compound  theory  remark  result
reaction SiHF3(a) → SiHF2(a) + F(a) on IrSi(011), Si termination, b < a < c axis convention  rev-vdW-DF2  this method missed its lab check; the path may rise further; only an estimate, as no saddle converged; further bonds break past the saddle  transition-state energy relative to the adsorbed reactant 0.12 eV; TS energy vs. gas-phase reactant -0.13 eV
C2H2* → 2 CH* on Si-terminated Mo3Si(110)  optB88-vdW//rev-vdW-DF2  the same calculation in rev-vdW-DF2 missed its lab check  transition-state energy relative to the adsorbed reactant 1.02 eV; TS energy vs. gas-phase reactant -1.18 eV
surface reaction CH3CHC_ads → CH2CHC_ads + H_ads on single-crystal Rh(211)  RPBE//rev-vdW-DF2  -  transition-state energy relative to the adsorbed reactant 0.35 eV
surface reaction AlF3_ads → AlF2_ads + F_ads on single-crystal Ir(111)  r2SCAN+rVV10//rev-vdW-DF2  the same calculation in rev-vdW-DF2 missed its lab check  transition-state energy relative to the adsorbed reactant 1.14 eV; TS energy vs. gas-phase reactant -0.55 eV